Q: What does ωB97M-V//ωB97X-D3(BJ) give for the abstraction reaction InCl3 + SiH3 → InCl2 + SiH3Cl in the gas phase (remark: this method missed its lab check on activation energies)?
A: The activation enthalpy at 298 K (from separated reactants, doublet path) is -31.1 kJ/mol.

Q: What does HSE06 on r2SCAN geometries give for an O atom (neighbours In at 2.12 Å (which has 6 O), In at 2.14 Å (6 O), In at 2.20 Å (5 O), In at 2.25 Å (6 O); 2.53 Å from the defect) at interstitial H (charge -1; as H on metal; nearest metals In at 1.9 Å, In at 1.9 Å, In at 2.5 Å, In at 2.8 Å and Zn at 3.3 Å) in a-In–Ga–Zn–O with cation ratio In:Ga:Zn = 5:1:3 (remark: such values missed their lab check; a learned potential made the glass; usually not the lowest form at this charge; the sign means little, as η is near 1)?
A: The quadrupole coupling C_Q of ¹⁷O is 1.74 MHz and the field-gradient asymmetry η is 0.92.

Task: estimate the r2SCAN molecular dynamics result for a knocked-on aluminum atom in alumina (corundum structure, bonded to 6 O, 190-atom cell at 0 K, kicked about 3° off [0001], 46° from pointing at a bonded neighbour, on a line that passes 0.1 Å from the Al atom 2.6 Å ahead, one trajectory after a recoil of 27.1 eV).
Answer: potential energy over the perfect crystal's (at 36.84 fs) 15.96 eV, potential energy over the perfect crystal's (at 55.76 fs) 12.72 eV, potential energy over the perfect crystal's (at 81.05 fs) 15.11 eV, potential energy over the perfect crystal's (at 120.96 fs) 13.05 eV, potential energy over the perfect crystal's (at 180.96 fs) 11.61 eV and potential energy over the perfect crystal's (at 270.96 fs) 8.39 eV

Q: What does DFT (r2SCAN) give for hydrogen interstitial (H_i) in amorphous Ga-Zn oxide with Ga:Zn = 1:1 (charge +1, as a hydroxyl whose O is bonded to Zn at 2.02 Å, Zn at 2.07 Å, Zn at 2.24 Å, with the next O 2.66 Å from H) (remark: a learned potential made the glass; this method's wavenumbers just missed their lab check)?
A: The harmonic O-H stretch wavenumber is 3748 cm-1, the O-H bond length is 0.966 Å and the Bader charge of H is 0.56 e.

Q: What does DFT (PBEsol) give for Ta impurity at the Sigma 11 (113) symmetric tilt boundary about [1-10] in fcc Ir (one solute atom per 0.86 nm²) (remark: only its sign in r2SCAN was checked against measurements)?
A: The Rice-Wang change in the work of separation per solute atom (negative if embrittling) (solute at its most stable site on either fracture surface) is 0.06 eV.

Q: What does ωB97M-V/SMD//B3LYP-D4 give for the second intermediate formed during Si–N scission of SiF3-NHSiH3 (Si3N4 cluster model) by aqueous H3PO4 (3 further explicit waters, etchant at 1 mol/L, associative path; at this point: adduct)?
A: The Si-N Wiberg bond order (bond to the leaving group) is 0.46, the intrinsic atomic orbital charge on the central Si is 2.02 e, the intrinsic atomic orbital charge on the leaving N is -0.94 e and the Si-O Wiberg bond order (new bond) is 0.67.

Task: estimate the DD-r2SCAN + one-dimensional multiphonon theory with HSE06 coupling result for a Se atom occupying an O lattice site (Se(O)) in monoclinic hafnium oxide (on the O site with 3 Hf neighbours at a mean 2.08 Å, net spin 0 μB at charge +4 and 1 μB at charge +3, in a metastable form at charge +4) (remark: it has rearranged away from the named sites; one charge is never the lowest (negative U); the host also self-traps holes; the repulsion is overstated; such values missed their lab check badly, and real capture can be far faster).
Answer: direct multiphonon capture cross-section at 300 K (hole capture at charge +3) 1.2e-21 cm²

Task: estimate the ωB97M-V without VV10//ωB97X-D3(BJ) result for gaseous SnCl3(NCO) (name: trichloro(isocyanato)tin).
Answer: dipole moment 0.91 D

Task: estimate the hybrid DFT (HSE06) result for the Mg–H complex (Mg(Si)–H(i)) in quartz (silica) (P3221) (charge 0, spin 1/2, about C1 symmetry, nucleus: H with 1 O at 0.97 Å, part of the defect, 2.61 Å from the atom with the most spin).
Answer: isotropic ¹H hyperfine coupling a 0.06 MHz, axial ¹H hyperfine coupling b (A∥ = a + 2b) 2.19 MHz and net spin on the atom (in its Voronoi cell) -0.001 electrons

Task: estimate the ωB97M-V//r2SCAN+rVV10 result for the reaction [C4H11O3Si]* + Mo(CO)6 → [C4H11O3Si]Mo(CO)5* + CO at a full inhibitor layer of butyltrihydroxysilane (bound by Si(nBu)(OH)3 + NH2* → SiC4H11O3* + NH3; 3.4 per nm²) on amorphous Si3N4 with 4.3 NH2 and 4.3 NH per nm² (1.16 nm² cell) (remark: not checked against measurements; from a constrained structure, not a true saddle; its edge-sharing tetrahedra may be unusually reactive; one patch of a glass that a learned potential made; the slab has a lower form).
Answer: transition-state energy (relative to the separated reactants) 1.03 eV and activation barrier (from the adsorbed state) 1.59 eV

Q: What does r2SCAN ΔSCF give for a Ga atom (neighbours O at 1.87, 1.90, 1.92 and 2.01 Å; H at 1.78 Å; nearest metal Ga at 3.13 Å; 1.78 Å from the defect) at an O vacancy holding one H (charge -1; as H on metal; the missing O was bonded to 1 In and 2 Ga; nearest metals Zn at 1.7 Å, In at 1.8 Å, In at 2.3 Å, In at 2.4 Å and Ga at 3.5 Å) in a-In–Ga–Zn–O with cation ratio In:Ga:Zn = 4:1:1 (remark: not checked against measurements; a learned potential made the glass; metals trap two of the electrons, and in HSE06 such forms are almost never as stable as charge +1; without the cell's charged background, about 0.2 eV higher per unit of positive charge)?
A: The core-level Ga 2p binding-energy shift (relative to its element's mean in the defect-free film) is -0.09 eV.

Q: What does r2SCAN+rVV10 give for substitutional defect Mn_W in an unsupported 2H-WS2 sheet one monolayer thick (remark: such values missed their lab check)?
A: The transition level above valence band (-1/-2) is 2.56 eV, the transition level below conduction band (-1/-2) is -0.58 eV and the transition level relative to the vacuum level (-1/-2) is -3.39 eV.

Task: estimate the DFT (r2SCAN) result for the wurtzite polymorph of AlN with P substituting for 8.33 of every 100 anions (stress-free, Al48P4N44 cell) (remark: the same calculation in r2SCAN+rVV10 missed its lab check).
Answer: electromechanical coupling kt² 6.2 %

Task: estimate the ωB97M-V//ωB97X-D3(BJ) result for Cl loss from TiCl4⁺ to give TiCl3⁺ in the gas phase (remark: not checked against measurements).
Answer: dissociation energy at 0 K 1.47 eV

Q: What does r2SCAN-D4//PBE0-D3(BJ) give for gaseous MoOF4 (10 Pa in 100 Pa of N2) (remark: not checked against measurements)?
A: The log10 of the equilibrium fraction of formula units that are monomers (100 °C) is 0.0, the log10 of the equilibrium fraction of formula units that are monomers (200 °C) is 0.0, the log10 of the equilibrium fraction of formula units that are monomers (300 °C) is 0.0 and the log10 of the equilibrium fraction of formula units that are monomers (400 °C) is 0.0.

Task: estimate the HSE06 (relaxed in HSE06) result for amorphous indium gallium zinc oxide (In:Ga:Zn = 3:2:1 in atomic ratio) with interstitial hydrogen (174-atom sample no. 1) (remark: a learned potential made the glass; not checked against measurements; the RPA puts such levels lower in energy).
Answer: transition level below conduction band (+1/-1, between each charge's most stable site, counting only the hydride at -1) -0.85 eV and transition level below conduction band (+1/-1, between each charge's most stable site) -0.47 eV

Q: What does rev-vdW-DF2 give for the step in which adsorbed HCOOH and adsorbed Cl react to give adsorbed HCOO and adsorbed HCl on Rh(111) (remark: not checked against measurements)?
A: The reaction energy (each species adsorbed separately) is 0.90 eV.

Task: estimate the B2GP-PLYP-D3(BJ)//ωB97X-D3(BJ) result for neutral loss of SH on electron ionization of gaseous Hf(SH)4 (products: Hf(SH)3⁺ + SH + 2 e⁻) (remark: not checked against measurements).
Answer: thermochemical threshold energy at 0 K 11.11 eV

Q: What does r2SCAN+rVV10 give for the reaction Si3H8(g) + H* → Si2H5* + SiH4(g) (exchange with a surface group; the molecule's Si atom gives one of its own H atoms to the leaving group, and takes the surface's) at a surface Ge atom on H-covered Ge(110) (1.36 nm² cell) (remark: not checked against measurements)?
A: The activation barrier (from the adsorbed state) is 1.76 eV, the transition-state energy (relative to the separated reactants) is 1.43 eV, the reverse barrier (from the adsorbed products) is 2.05 eV and the overall barrier (largest rise from any state to a later one, desorption included) is 1.76 eV.

Task: estimate the DFT (r2SCAN) result for an O atom (bonded to 1 In, 1 Ga and 1 Zn at 1.89 to 2.08 Å) in a-In–Ga–Zn–O with cation ratio In:Ga:Zn = 2:3:1 (defect-free, quenched sample 2) (remark: such values missed their lab check; a learned potential made the glass).
Answer: quadrupole coupling C_Q of ¹⁷O 5.45 MHz and field-gradient asymmetry η 0.36

Task: estimate the r2SCAN on r2SCAN+rVV10 geometries result for a vacuum-separated ZrO2 (110) slab containing 8 cation planes and constructed from the non-centrosymmetric orthorhombic structure (space group Pca2_1) (polar axis c, with 3 × (O replaced by 2 F) on each face per 37 Å² cell) (remark: not checked against measurements).
Answer: energy of the crystal that it was cut from relative to the bulk monoclinic (P21/c) phase 50.0 meV per cation

Q: What does DFT (r2SCAN) give for the Ge–H complex (Ge(Al)–H(i)) in wurtzite aluminum nitride (charge 0, atom: Al with 1 H at 1.80 Å and 4 N at 1.90 to 1.95 Å, 1.8 Å from the defect)?
A: The Bader charge of Al (ground state) is 2.42 e and the change in the Bader charge of Al (from the perfect crystal) is 0.01 e.

Q: What does DFT (r2SCAN) give for H_i near the a-Al2O3/a-In3GaZn2O8 interface (0.2 Å into the amorphous Al2O3 from interface 2, bonded to 1 O at charge +1, bonded to 1 Ga at charge -1) (remark: one site in one model; shallow levels aren't counted; its depth differs with its charge)?
A: The stable charge across the gap of amorphous In3GaZn2O8 is 1 e.

Q: What does HISS give for a-InGaZnO (In:Ga:Zn = 1:4:1) with one O atom replaced by F (at an O site originally bonded to Ga at 1.87 Å, Ga at 2.10 Å, In at 2.18 Å) (remark: a learned potential made the glass; not checked against measurements; one site in one model)?
A: The reaction energy of filling the O vacancy (negative if favourable) (from ½F2, charge 0 when empty and +1 when filled, Fermi level at the conduction band minimum) is -5.17 eV and the reaction energy of filling the O vacancy (negative if favourable) (from ½F2, charge +2 when empty and +1 when filled, Fermi level at the conduction band minimum) is -4.98 eV.

Task: estimate the r2SCAN + transition-state theory result for O vacancy in amorphous In–Ga–Zn–O with a cation ratio In:Ga:Zn of 3:1:1 (168-atom sample no. 4) (remark: a learned potential made the glass; not checked against measurements; the highest saddle's energy is only estimated).
Answer: log10 of the defect's diffusivity in cm²/s (at 100 °C, Fermi level at the conduction band minimum, with trapping at charge 0) -19.6, log10 of the defect's diffusivity in cm²/s (at 200 °C, Fermi level at the conduction band minimum, with trapping at charge 0) -16.1, log10 of the defect's diffusivity in cm²/s (at 300 °C, Fermi level at the conduction band minimum, with trapping at charge 0) -13.7 and log10 of the defect's diffusivity in cm²/s (at 400 °C, Fermi level at the conduction band minimum, with trapping at charge 0) -12.1

Task: estimate the r2SCAN-D4//ωB97X-D3(BJ) result for electron-impact polar dissociation of AgI gas to I⁻ + Ag⁺ (remark: not checked against measurements).
Answer: thermochemical threshold energy at 0 K 7.21 eV

Q: What does HSE06 (partly with r2SCAN force constants) + T-matrix and Boltzmann transport give for Ti on Zn's site in ZnInGaO4 (R3m) (ordered model, charge +2, no free-carrier scattering, 1e20 defects/cm³, averaged over directions) (remark: the same calculation in r2SCAN missed its lab check on dopants that give free carriers; the defect's scattering is probably a little low; the real, disordered material conducts heat much less well)?
A: The lattice thermal conductivity at 300 K (free paths limited by boundaries to 20 nm) is 5.16 W/(m K), the lattice thermal conductivity at 300 K (free paths limited by boundaries to 100 nm) is 8.89 W/(m K) and the lattice thermal conductivity at 300 K (free paths limited by boundaries to 1000 nm) is 15.0 W/(m K).

Q: What does hybrid DFT (HSE06) give for a Cl atom occupying a N lattice site (Cl(N)) in hexagonal boron nitride?
A: The distance from the Cl atom to its nearest neighbour, B (charge +2) is 1.86 Å, the displacement of the Cl atom from the lattice site (charge +2) is 0.77 Å, the distance from the Cl atom to its nearest neighbour, B (charge +1) is 1.85 Å, the displacement of the Cl atom from the lattice site (charge +1) is 1.03 Å, the distance from the Cl atom to its nearest neighbour, B (charge 0) is 1.81 Å and the displacement of the Cl atom from the lattice site (charge 0) is 1.36 Å.

Task: estimate the rev-vdW-DF2 result for solid C8H18Ge2 (SMILES [CH3][Ge]([CH3])([CH3])[C]#[C][Ge]([CH3])([CH3])[CH3]) (molecular crystal, space group P21/c, 2 formula units per primitive cell, hypothetical packing copied from the Si analogue).
Answer: mean Ge-C bond length 1.949 Å, shortest intermolecular C-H contact 2.81 Å, shortest intermolecular H-H contact 2.40 Å and shortest intermolecular Ge-H contact 3.68 Å

Q: What does DFT (r2SCAN) give for an O atom (bonded to 3 In; 3.48 Å from the defect) at interstitial H (charge +1; as a hydroxyl; nearest metals Zn at 2.3 Å, Zn at 2.3 Å, In at 2.6 Å, In at 2.9 Å and In at 3.0 Å) in amorphous In-Ga-Zn oxide (In:Ga:Zn = 3:1:2) (remark: such values missed their lab check; a learned potential made the glass)?
A: The quadrupole coupling C_Q of ¹⁷O is 4.40 MHz and the field-gradient asymmetry η is 0.66.

Task: estimate the r2SCAN+rVV10 result for P42/nmc-phase ZrO2 whose cation sites are 6.25% Sc and whose O sites are 1.56% vacant, the vacancies compensating the dopant (clamped to the polar phase's (111) plane at -3% biaxial strain, in its own lowest orientation, one quasi-random Zr30Sc2O63 cell) (remark: not checked against measurements; the tetragonal cell is distorted, and is tetragonal only on average).
Answer: mean optical permittivity 4.94

Task: estimate the r2SCAN ΔSCF on r2SCAN+rVV10 geometries result for a Cl atom (bonded to Mo; one of 2 alike) of intact adsorbed MoO2Cl2 on Si(100)-(2×1), with one F on each dimer atom (coverage 0.85 per nm²) (remark: not checked against measurements; a bond of the surface opens; less sure, as electrons probably drifted into a level that the hole pulls down).
Answer: core-level Cl 2p3/2 binding-energy shift (relative to Cl bonded to Mo in gaseous MoO2Cl2) -1.80 eV and final-state (screening) part of the Cl 2p3/2 shift (relative to Cl bonded to Mo in gaseous MoO2Cl2) -1.90 eV